PBE+D3(BJ) gives an antimony substitutional on molybdenum (SbMo) (site 3 of 4) in trigonal Mo4S7Se in P3m1 (1 in every 16 substituted) a calculated E_LUMO − E_HOMO of 0.000 eV.
r²SCAN predicts that neutral antisite zinc on the arsenic sublattice (ZnAs) (4-fold site) in tetragonal Zn4RbAs3 in P4/mmm (simulation box of 32 atoms) has a calculated E_LUMO − E_HOMO of 0.000 eV.